Calculated properties

According to DFT (PBEsol), the (11-20) CrMnTe₂ surface in R3m, rhombohedral (film 6.6 angstroms in thickness) has a magnetic moment per atom of 2.08 Bohr magnetons per atom.